Simulation summary

We ran PBEsol on a neutral Cu vacancy (VCu) in HfPt₆Cu in P4/mmm (32-atom supercell) and found that its DOS within ~0.4 eV of E_F is 0.789 states/eV per atom.
When TiSn₃S₆Te₂ in P3m1 is calculated with rVV10 (remark: doubtful), the DOS within ~0.4 eV of E_F is 0.332 states/eV per atom.
We ran HSE06 on a Pt substitutional on Ni (PtNi) in Ti₃Ni in Imm2 (site fraction 1/9) and found that its DOS within ~0.4 eV of E_F is 0.739 states/eV per atom.
We ran HSE06 on a Co substitutional on Al (CoAl) in Ti₃AlC in C2/m (site fraction 1/7) and found that its DOS within ~0.4 eV of E_F is 0.420 states/eV per atom, its near-E_F spin polarization is 1.74 %, its total magnetic moment per cell is 1.304 μ_B and its max. atomic spin moment m_s is 2.078 μ_B.
We ran r2SCAN on a neutral Ir-on-Zn antisite (IrZn) in Sc₃Ir₂Zn in P4/mmm (24-atom supercell) and found that its DOS within ~0.4 eV of E_F is 0.396 states/eV per atom.
When NbPtCuNi₃ in R3m is calculated with MVS (remark: doubtful: the average over energy may be far from the value at the Fermi level itself, and can even change the other way), the DOS within ~0.4 eV of E_F is 0.644 states/eV per atom.
We ran PBEsol on a Ti substitutional on vanadium (Ti_V) in L12 VIr₃ (site fraction 1/8) and found that its DOS within ~0.4 eV of E_F is 0.611 states/eV per atom.
We ran MVS on V substituting for W in Nb4W2C5 in C2 (25% V) and found that its DOS within ~0.4 eV of E_F is 0.392 states/eV per atom.
When a Hg substitutional on Au (HgAu) (next to 2 Au, 3 In and 4 Sb) in Au₄In₃Sb in Pmm2 (site fraction 1/16) is calculated with PBEsol, the DOS within ~0.4 eV of E_F is 0.333 states/eV per atom.
We ran r2SCAN on InFe₂Co₉N₃ in P-3m1 and found that its DOS within ~0.4 eV of E_F is 0.550 states/eV per atom, its near-E_F spin polarization is -71.12 %, its max. atomic spin moment m_s is 3.289 μ_B and its ΔH_mix relative to FeCo₃N (Pm-3m) and InCo₃N (Pm-3m) is 2.869 meV atom⁻¹.
We ran MVS on Sr₄RuO₆ in R-3c and found that its DOS within ~0.4 eV of E_F is 0.222 states/eV per atom, its near-E_F spin polarization is -99.93 % and its max. atomic spin moment m_s is 1.540 μ_B.
We ran r²SCAN+D3(BJ) on Y₆Zn₅Sn in Immm and found that its DOS within ~0.4 eV of E_F is 0.655 states/eV per atom.